Simulation summary

## rutile tungsten dioxide (space group No. 136), N(O) center, 25% N
WC results
DOS near EF (about ±0.4 eV): 0.428 states/eV per atom

## ScNbC2 (space group R-3m), under -0.5% of biaxial strain in the (0001) plane ({111} on the underlying cubic axes)
DFT (PBE) results
DOS near EF (about ±0.4 eV): 0.176 states/eV per atom

## tetragonal Ni9PtFe2 (space group No. 123), Cu(Ni) center (site 1 of 4), 11.1% Cu
DFT (PBEsol) results
DOS near EF (about ±0.4 eV): 1.063 states/eV per atom
degree of spin polarisation around EF: -49.26 %
M_tot per cell: 10.25 Bohr magnetons
largest local magnetic moment (spin contribution): 2.803 Bohr magnetons

## Pt3In7 (space group Im-3m)
DFT (PBEsol) results
remark: doubtful
DOS near EF (about ±0.4 eV): 0.240 states/eV per atom

## trigonal Ge2SbGaTe5 (space group No. 156), v(Te)[0] center (next to 6 Ge), 36-atom cell
rev-vdW-DF2 results
DOS near EF (about ±0.4 eV): 0.339 states/eV per atom

## delta-SnAu (space group No. 194), Sn(Au)[0] center, 32-atom cell
r2SCAN meta-GGA results
DOS near EF (about ±0.4 eV): 0.365 states/eV per atom

## rhombohedral Zr3CP (space group No. 161)
rSCAN results
DOS near EF (about ±0.4 eV): 0.569 states/eV per atom

## trigonal Si2CGe (space group No. 156)
AM05 results
DOS near EF (about ±0.4 eV): 0.214 states/eV per atom